Computed values

crystal, space group, case, functional, mean linear-response U [eV], mean linear-response V (metal–ligand) [eV], PBEsol+U+V d-orbital weight at the VBM [%]
TlNiPO₄, "Pna2₁, #33", element: Ni, PBEsol+U+V, 8.03, 0.96, 3
Li4Fe3F12, P1, element: Fe, PBEsol+U+V, 5.50, 1.15, 79
SrCrCl₄, "I4/mcm, #140", element: Cr, PBEsol+U+V, 5.88, 0.45, 6
Cs₂MnO₃, "C2, #5", element: Mn, PBEsol+U+V, 6.81, 1.59, 21
Pb₂FeTaO₆, "Amm2, #38", element: Fe, PBEsol+U+V, 6.14, 0.94, 5
perovskite YTiO₃, -, element: Ti, PBEsol+U+V, 5.55, 1.08, 69
Ni2CrO5, I41/amd, element: Ni, PBEsol+U+V, 8.37, 1.14, 16
Li₄IrO₄, "Pmmm, #47", element: Ir, PBEsol+U+V, 4.53, 1.21, 18
LiFeO2, I-42d, element: Fe, PBEsol+U+V, 5.99, 1.29, 15
Li₄AgFeCl₈, "C2/m, #12", element: Fe, PBEsol+U+V, 5.53, 0.31, 10
VOF, "Cm, #8", element: V, PBEsol+U+V, 6.21, 1.25, 50
Fe₃VO₆, "Pna2₁, #33", element: Fe, PBEsol+U+V, 6.18, 1.13, 39
Ra₂MnCl₆, "R-3, #148", element: Mn, PBEsol+U+V, 4.84, 0.05, 21
Cu₂ZnO₄, "Fd-3m, #227", element: Cu, PBEsol+U+V, 8.57, 1.01, 10
CrVO₃, "R-3, #148", element: V, PBEsol+U+V, 6.04, 1.09, 49
Co₂FeO₃F, "Ima2, #46", element: Co, PBEsol+U+V, 7.43, 0.91, 20